Task: estimate the HSE06 result for a (10-10) slab of Ga3Rh2Ru (P-3m1, No. 164) (7.3 Å thick film).
Answer: work function Φ 4.4 eV

Task: estimate the HSE06 result for a (1 0 0) slab of Sn2In4Au3 (I-4m2, No. 119) (9.3 Å thick film).
Answer: electronic density of states near the Fermi level (within about 0.2 eV) 0.340 states/eV per atom

Task: estimate the r2SCAN result for Zn substituting for Si in BaCuAlSi2 (I-4m2) (1 in 10).
Answer: electronic density of states near the Fermi level (within about 0.4 eV) 0.211 states/eV per atom

Task: estimate the r²SCAN+D3(BJ) result for substitutional titanium on the hafnium site (TiHf) in ZrHfN2 (P-6m2, No. 187) (on 1 of 9 sublattice sites).
Answer: electronic density of states near the Fermi level (within about 0.4 eV) 0.257 states/eV per atom

Q: What does LDA give for Ga substituting for Ge in Sc3ZnAl3Ge2 (P31m) (1 in 6) (remark: doubtful: it includes the strain energy of another functional's geometry)?
A: The substitutional energy is 0.3 eV.

Task: estimate the r2SCAN result for a neutral selenium vacancy (VSe) (site 2 of 3) in Cu3SbSe4 (Pmn2_1, No. 31) (periodic cell with 32 atoms).
Answer: average nearest-neighbor outward relaxation at the defect site 0.341 Å and largest atomic shift in the host crystal 0.571 Å

Q: What does r²SCAN+rVV10 give for substitutional bismuth on the tin site (BiSn) in SnFe2ScO6 (R3, No. 146) (on 1 of 4 sublattice sites) (remark: doubtful: it includes the strain energy of another functional's geometry)?
A: The substitutional energy is 1.3 eV.

Task: estimate the r²SCAN+SOC result for a (1 0 0) slab of PtLaBN (P4/nmm, No. 129) (7.6 Å thick film) (remark: doubtful: it includes the strain energy of another functional's geometry).
Answer: surface energy σ 1.7 J m⁻²

Task: estimate the r2SCAN result for substitutional cobalt on the zinc site (CoZn) in ZnBa2O3 (C2/c, No. 15) (on 1 of 4 sublattice sites).
Answer: calculated largest Eg near the Fermi energy 1.524 eV and calculated HOMO-LUMO gap 1.524 eV

Q: What does TM give for a slab cut parallel to the (100) plane of TiGeO4 (~9 Å thick, indexed on the ordered crystal's axes)?
A: The conduction band minimum below the vacuum level is 4.3 eV.

Q: What does PBEsol give for the (100) surface of TiRhPtZn (I-4m2) (8.0 Å film)?
A: The work function Φ is 4.7 eV.

Q: What does PET-MAD-S 1.6 (machine-learned potential) give for Al2MoWN4 (P3m1, No. 156)?
A: The compression modulus is 229 GPa.

Task: estimate the SOGGA11 result for Zr7TaCo2Ni2 (Cmm2) (remark: doubtful: it includes the strain energy of another functional's geometry).
Answer: excess enthalpy over a mechanical mixture of Cmme Ta4CoNi and Cmme Zr4CoNi 8.298 meV/atom

Q: What does r2SCAN give for a (0 1 0) slab of AgCoY4 (C2/c, No. 15) (12.1 Å thick film) (remark: doubtful: it includes the strain energy of another functional's geometry)?
A: The surface energy σ is 0.9 J m⁻².

Q: What does PBEsol give for substitutional fluorine on the oxygen site (FO) (next to 2 U) in U3BaK4O12 (Im-3m, No. 229) (on 1 of 24 sublattice sites)?
A: The calculated largest Eg near the Fermi energy is 2.004 eV and the calculated HOMO-LUMO gap is 0.000 eV.

Q: What does HSE06 give for a neutral fluorine vacancy (VF) in a sheet of zirconium(IV) fluoride (periodic cell with 40 atoms)?
A: The ionization energy is 3.6 eV.